Formula & Space group & Case & Method & Remark & Result \\
\hline
HfO2 & Pca21 & In replacing Hf (In_Hf), μ_tot(q = 0) = 1 μB, μ_tot(q = -1) = 0 μB & HSE06 & the same atoms are lower as another defect; the host itself traps this carrier about as well & charge-state transition level (0/-1) referenced to the VBM 0.62 eV; charge-state transition level (0/-1) under the CBM 5.47 eV \\
alpha-Al2O3 & - & Y replacing Al complexed with a missing O atom (Y_Al–V_O), μ_tot(q = +1) = 1 μB, μ_tot(q = 0) = 0 μB & HISS & this method missed its lab check & charge-state transition level (+1/0) referenced to the VBM 5.04 eV; charge-state transition level (+1/0) under the CBM 4.41 eV \\
zinc-blende GaP & F-43m & Re on Ga's site, net spin 1 μB at charge +1 and 0 μB at charge 0 & HSE06 & - & charge-state transition level (+1/0) referenced to the VBM 0.39 eV; charge-state transition level (+1/0) under the CBM 1.87 eV \\
Ga3AlP4 & P-43m & C in an interstitial position (C_i), ordered alloy & r2SCAN with HSE06 band edges & a lower state may be missing & charge-state transition level (+1/0) referenced to the VBM 0.68 eV; charge-state transition level (+1/0) under the CBM 1.61 eV; charge-state transition level (0/-1) referenced to the VBM 1.45 eV; charge-state transition level (0/-1) under the CBM 0.84 eV \\